Calculated properties

DFT (r2SCAN) run on Co6CuAu (P2/m, monoclinic) finished: average Co-site bond length (12 nearest neighbors) = 2.559 Å